DFT results

DFT-HSE06 run on K2TaVO6 (space group Fm-3m) finished: computed band gap = 1.80 eV